First-principles data

1. a-HfO2 with OH coverage of 6.7 nm⁻², surface Hf atom (bonded to 6 O, and to O of the adsorbate; 3.2 Å below the adsorbate-free surface's top heavy atom) beside intact adsorbed acetylacetone (enol), surface concentration Γ = 0.84 nm⁻²: r2SCAN+rVV10 (remark: one small patch, and a learned potential made the glass) smallest bond length d(Hf–O) 2.01 Å, longest Hf-O bond distance 2.29 Å, hafnium–oxygen bond distance to the adsorbate 2.37 Å